orthorhombic calcium zirconium oxide, Ta on the Ca site, 25% Ta doping by r2SCAN → computed largest gap near EF 2.618 eV, computed ε(lowest unoccupied) − ε(highest occupied) 0.198 eV
Al₄Bi₂O₉ in Pbam, Ge on the Bi site, 1 in every 4 substituted by DD-PBE0 → computed largest gap near EF 2.767 eV, computed ε(lowest unoccupied) − ε(highest occupied) 2.767 eV, total spin magnetic moment of the cell 1 μ_B, maximum atom-resolved spin moment 0.179 μ_B